Calculated properties

Calculations on the reaction (O)2SiHCl* + H2O → (O)2SiH(OH)* + HCl (co-reactant's ligand exchange; following O-H* + SiHCl3 → O-SiHCl2* + HCl and then O-H* + O-SiHCl2* → (O)2SiHCl* + HCl; the grafted Si is bonded to two O of the surface) on amorphous SiO2 with 4.1 × 10¹⁴ OH groups/cm² (cell area 1.45 nm²) with r2SCAN+rVV10 (remark: one patch of a glass that a learned potential made) yield a highest occupied orbital energy E_HOMO of the unreacted slab (vacuum level at zero) of -8.54 eV, an E_LUMO of the slab vs. vacuum (before the step) of -2.08 eV, an ε_HOMO of the product slab relative to the vacuum level after removal of any volatile product of -8.46 eV and a slab ε_LUMO referenced to the vacuum level (after the step, any evolved gas removed) of -1.99 eV.